| formula | case | method | bond-breaking Sn···Cl distance [Å] | Sn–Cl Mayer BO (bond being broken) | bond-breaking Si···H distance [Å] | Si–H Mayer BO (bond being broken) | interatomic distance R(Sn-H) of the incipient bond [Å] | Mayer bond index for the forming Sn-H bond |
|---|---|---|---|---|---|---|---|---|
| transition state for gas-phase ligand exchange between SnHCl3 and SiH4 to give SnH2Cl2 and SiH3Cl | singlet path | ωB97X-D3(BJ) | 2.58 | 0.52 | 1.67 | 0.47 | 1.84 | 0.45 |